Calculated properties

* SrCu2In5 [Immm]: r2SCAN (remark: metallic, and in good metals electrons carry most of the heat) ratio of bulk to shear moduli (K/G) 1.86, speed of longitudinal sound waves 3.73 km s⁻¹, shear-wave speed c_s 2.09 km s⁻¹, v_m 2.32 km s⁻¹, θ_Debye 243 K, minimum phonon thermal conductivity 0.54 W m⁻¹ K⁻¹
* Li4Sc3SbS8 [R-3m, #166]: r²SCAN shifted to the HSE06 gap n(0) 2.66, high-frequency dielectric constant ε_∞ 7.05, 589 nm refractive index 2.92, Δn(λ → ∞) 0.250, Δn(589 nm) 0.406, absorption threshold for vertical transitions at α = 1 μm⁻¹ 2.78 eV
* Sr5PdPt [P21/m]: r2SCAN volume per atom 38.2 Å³/atom
* Ti6AuBi [Pm-3, #200]: r2SCAN D(E_F) with spin-orbit interaction 0.73 per eV per atom
* Y3Ir2PtSn3 [P-62m, #189]: r2SCAN avg. Bader vol. (Y) 14.8 Å^3, avg. Bader vol. (Ir) 28.1 Å^3, avg. Bader vol. (Pt) 24.4 Å^3, avg. Bader vol. (Sn) 22.0 Å^3
* Hf2Rh2BiAs [Pm, #6]: r2SCAN enthalpy of formation -0.87 eV per atom
* C15H19NO4S [P2_1, #4]: r²SCAN+rVV10 avg. Bader vol. (C) 8.8 Å^3, avg. Bader vol. (H) 6.4 Å^3, avg. Bader vol. (O) 16.0 Å^3, avg. Bader vol. (N) 10.1 Å^3, avg. Bader vol. (S) 26.2 Å^3
* orthorhombic barium plumbate: r2SCAN electron effective mass 0.52 m_0
* Mg2ZnMnO4 [I-42m, #121]: r²SCAN+U mean Bader charge on magnesium atoms 1.73 e, mean Bader charge on zinc atoms 1.24 e, mean Bader charge on manganese atoms 1.42 e, mean Bader charge on oxygen atoms -1.53 e
* C11H12Cl4CuN2 [C2/c, #15]: r²SCAN+rVV10 mean Bader charge on nitrogen atoms -1.34 e, mean Bader charge on hydrogen atoms 0.15 e, mean Bader charge on copper atoms 0.97 e, mean Bader charge on carbon atoms 0.23 e, mean Bader charge on chlorine atoms -0.65 e
* TiZn2 [Fd-3m, #227]: r2SCAN ε_2 at 3 eV excluding the intraband (Drude) term 11, ε_2 at 5 eV excluding the intraband (Drude) term 15
* La2NiN [Cmcm, #63]: r2SCAN ħω_p (intraband, unscreened) 3.42 eV, minimum Drude plasma frequency over polarization directions 1.62 eV, position of the lowest plasmon resonance 10.94 eV, solar absorptance at zero transmittance 49 %, T_vis of a 10 nm film 32 %, hyperbolic bandwidth 0.00 eV